{"formula": "NaBO2", "sg": "R-3c", "xc": "optB86b-vdW", "formation energy [eV per atom]": -2.38, "experiment": "formation enthalpy -977 kJ/mol, or -2.53 eV/atom (298.15 K)"}